{"compound": "BaHfSn2O7", "space_group": "Imma", "method": "PBEsol", "electron effective mass [electron masses]": 0.31}
{"compound": "Au2Ag3Pd3In2", "space_group": "Pm", "system": "Pm order with 42% unlike pairs", "method": "WC", "remark": "doubtful: it includes the strain energy of another functional's geometry", "energy relative to the Pm order with 67% unlike pairs [meV/atom]": -35.28}
{"compound": "GaAl3AsSb3", "space_group": "Cm", "method": "PBEsol", "computed smallest direct gap [eV]": 0.383}
{"compound": "TaNbAl6", "space_group": "C2/m", "method": "LDA", "volume [Å³ per atom]": 15.2}
{"compound": "SnGeSi2O8", "space_group": "Pm", "method": "LDA", "formation energy [eV per atom]": -2.40}
{"compound": "CPb9", "space_group": "I-4", "method": "r2SCAN", "remark": "doubtful: the result may have an error that comes from the set-up or the analysis", "mean distance from the Pb site to its first shell of neighbours [Å]": 3.067}
{"compound": "gold(III) sulfide (Au2S3)", "space_group": "Fdd2", "method": "SevenNet-l3i5 (machine-learned potential)", "volume [Å³ per atom]": 22.2}
{"compound": "La2ScAl3O9", "space_group": "P-3m1", "system": "on the lattice of La2YAl3O9", "method": "r2SCAN", "electron effective mass [electron masses]": 0.93}
{"compound": "tetragonal barium titanate", "system": "-1.2% biaxial strain in the (110) plane", "lab value": "BaTiO3 (P4mm): band gap = 3.3 eV (n-type)", "method": "HSE06", "computed band gap [eV]": 3.29}
{"compound": "Hf2Ti6CN3", "space_group": "C2/m", "system": "-3% uniaxial strain along [100]", "method": "r2SCAN", "volume [Å³ per atom]": 13.2}
{"compound": "MnFePtNi", "space_group": "Pmmm", "system": "-0.8% biaxial strain in the (001) plane", "method": "PBEsol", "volume [Å³ per atom]": 12.2}
{"compound": "K5AgS3", "space_group": "P-62m", "method": "PBEsol", "electron effective mass [electron masses]": 0.31}